First-principles data

Q: What does r2SCAN give for Mg2RhB6 [Pbam]?
A: The interband ε2 (0.5 eV) is 2.9, the interband ε2 (0.75 eV) is 5.5, the interband ε2 (1 eV) is 6.6, the interband ε2 (1.25 eV) is 8.1, the interband ε2 (1.5 eV) is 11 and the interband ε2 (2 eV) is 15.

Q: What does r2SCAN give for tetragonal hafnium titanium gallium carbide (HfTi<sub>2</sub>GaC) [P4/mmm]?
A: The interband ε2 (0.5 eV) is 29, the interband ε2 (0.75 eV) is 19, the interband ε2 (1 eV) is 18, the interband ε2 (1.25 eV) is 16, the interband ε2 (1.5 eV) is 14 and the interband ε2 (2 eV) is 15.

Task: estimate the r2SCAN+rVV10 result for cubic intermetallic SrRh<sub>4</sub>Bi<sub>12</sub> [Im-3].
Answer: interband ε2 (0.5 eV) 44, interband ε2 (0.75 eV) 26, interband ε2 (1 eV) 43, interband ε2 (1.25 eV) 40, interband ε2 (1.5 eV) 41 and interband ε2 (2 eV) 31

Task: estimate the r2SCAN result for monoclinic intermetallic Ba<sub>3</sub>Cu<sub>2</sub>Au<sub>4</sub> [C2/m].
Answer: interband ε2 (3 eV) 6.6 and interband ε2 (5 eV) 4.5